Computed values

| compound | space group | system | functional | remark | result |
|---|---|---|---|---|---|
| Ru | P63/mmc | [1-100] shear on (0001) at fixed hydrostatic p = 8 GPa, other σij relaxed, σ and ε taken with respect to the unsheared state at p | DFT-r2SCAN | - | length of the most stretched Ru–Ru bond at 0% shear strain 2.622 angstrom; length of the most stretched Ru–Ru bond at 1.4% shear strain 2.640 angstrom; length of the most stretched Ru–Ru bond at 3.5% shear strain 2.670 angstrom; length of the most stretched Ru–Ru bond at 7% shear strain 2.729 angstrom; length of the most stretched Ru–Ru bond at 10.5% shear strain 2.807 angstrom; length of the most stretched Ru–Ru bond at 12.2% shear strain 2.856 angstrom |
| AlRu | Pm-3m | compressed along the [110] axis, cell otherwise free to relax | DFT-r2SCAN | run without spin, though a magnetic state lies lower at the highest stress; past the first instability in r2SCAN | Ru–Ru bond length (most elongated bond, 12% compressive strain) 3.194 angstrom; Ru–Ru bond length (most elongated bond, 14% compressive strain) 3.252 angstrom; Ru–Ru bond length (most elongated bond, 15% compressive strain) 3.284 angstrom; Ru–Ru bond length (most elongated bond, 16% compressive strain) 3.321 angstrom |